Q: What does r2SCAN give for Ir2CaSiGe (I4mm) (-1% (100) biaxial strain)?
A: The lowest Γ-point phonon frequency excluding acoustic modes (imaginary reported as negative) is 127.6 cm⁻¹.